Computed values

With transition-state theory on RPBE with r2SCAN+rVV10's prefactor, we obtain for a single Ti adatom at a type-A step edge (square microfacet) of Cu(111) (remark: the same calculation in r2SCAN+rVV10 missed its lab check on barriers; the adatom is metastable, as it's lower once it enters or rearranges the surface) a rate per path of hopping along the step's foot (25 °C) of 6.6e+08 s⁻¹, a rate per path of hopping along the step's foot (100 °C) of 3.1e+09 s⁻¹, a rate per path of hopping along the step's foot (250 °C) of 1.8e+10 s⁻¹ and a rate per path of hopping along the step's foot (400 °C) of 4.7e+10 s⁻¹.

Calculations on a single Nb adatom at a type-A step edge (square microfacet) of Al(111) with transition-state theory on PBEsol with r2SCAN+rVV10's prefactor (remark: the same calculation in r2SCAN+rVV10 missed its lab check on barriers; the adatom is metastable, as it's lower once it enters or rearranges the surface; functionals disagree on its spin) yield a rate per path of hopping along the step's foot (25 °C) of 560000 s⁻¹, a rate per path of hopping along the step's foot (100 °C) of 1.3e+07 s⁻¹, a rate per path of hopping along the step's foot (250 °C) of 4.6e+08 s⁻¹ and a rate per path of hopping along the step's foot (400 °C) of 3.3e+09 s⁻¹.

With transition-state theory on PBEsol with r2SCAN+rVV10's prefactor, we obtain for a single magnesium adatom at a close-packed step of Au(100) (remark: the same calculation in r2SCAN+rVV10 missed its lab check on barriers) a rate per path of hopping along the step's foot (25 °C) of 190000 s⁻¹, a rate per path of hopping along the step's foot (100 °C) of 6e+06 s⁻¹, a rate per path of hopping along the step's foot (250 °C) of 3.1e+08 s⁻¹ and a rate per path of hopping along the step's foot (400 °C) of 2.7e+09 s⁻¹.

Calculations on a single Pt adatom at a type-A step edge (square microfacet) of Ag(111) with transition-state theory on PBEsol with r2SCAN+rVV10's prefactor (remark: the same calculation in r2SCAN+rVV10 missed its lab check on barriers; the adatom is metastable, as it's lower once it enters or rearranges the surface) yield a rate per path of hopping along the step's foot (25 °C) of 100 s⁻¹, a rate per path of hopping along the step's foot (100 °C) of 12000 s⁻¹, a rate per path of hopping along the step's foot (250 °C) of 3e+06 s⁻¹ and a rate per path of hopping along the step's foot (400 °C) of 6.3e+07 s⁻¹.

With transition-state theory on PBEsol, we obtain for a single Sb atom adsorbed at the B step edge (triangular microfacet) of Pt(111) (remark: the same calculation in r2SCAN+rVV10 missed its lab check on barriers) a rate per path of hopping along the step's foot (25 °C) of 110 s⁻¹, a rate per path of hopping along the step's foot (100 °C) of 12000 s⁻¹, a rate per path of hopping along the step's foot (250 °C) of 2.5e+06 s⁻¹ and a rate per path of hopping along the step's foot (400 °C) of 4.8e+07 s⁻¹.

Calculations on a single Ta adatom at a type-A step edge (square microfacet) of Re(0001) with transition-state theory on PBEsol with r2SCAN+rVV10's prefactor (remark: the same calculation in r2SCAN+rVV10 missed its lab check on barriers) yield a rate per path of hopping along the step's foot (25 °C) of 69 s⁻¹, a rate per path of hopping along the step's foot (100 °C) of 9400 s⁻¹, a rate per path of hopping along the step's foot (250 °C) of 2.6e+06 s⁻¹ and a rate per path of hopping along the step's foot (400 °C) of 5.7e+07 s⁻¹.

With transition-state theory on r2SCAN+rVV10, we obtain for a single magnesium adatom at a close-packed step of W(110) (remark: this method missed its lab check on barriers; the slab's magnetism may be an artefact) a rate per path of hopping along the step's foot (25 °C) of 7.5e+07 s⁻¹, a rate per path of hopping along the step's foot (100 °C) of 6.5e+08 s⁻¹, a rate per path of hopping along the step's foot (250 °C) of 7.5e+09 s⁻¹ and a rate per path of hopping along the step's foot (400 °C) of 2.9e+10 s⁻¹.

With transition-state theory on r2SCAN+rVV10 with RPBE's prefactor, we obtain for a single Mg adatom at a type-A step edge (square microfacet) of Ni(111) (remark: this method missed its lab check on barriers; only a scale, as the barrier is under 3 kT) a rate per path of hopping along the step's foot (400 °C) of 2.4e+11 s⁻¹.

Calculations on a single Pd atom adsorbed at the B step edge (triangular microfacet) of Ti(0001) with transition-state theory on PBEsol (remark: the same calculation in r2SCAN+rVV10 missed its lab check on barriers; only a scale, as the barrier is under 3 kT) yield a rate per path of hopping along the step's foot (25 °C) of 7.9e+11 s⁻¹, a rate per path of hopping along the step's foot (100 °C) of 8.9e+11 s⁻¹, a rate per path of hopping along the step's foot (250 °C) of 1e+12 s⁻¹ and a rate per path of hopping along the step's foot (400 °C) of 1.1e+12 s⁻¹.